{"compound": "hexagonal molybdenum monocarbide", "space_group": "P-6m2", "system": "brittle cleavage parallel to the (0001) crystallographic plane, WC-type, stepped cleavage surface, 5.82 × 5.82 Å in-plane cell at an inter-axis angle of 60°", "method": "r²SCAN", "remark": "not checked against measurements", "relaxed cleavage energy (sum over both faces, most stable structure found in r2SCAN) [J/m²]": 6.73}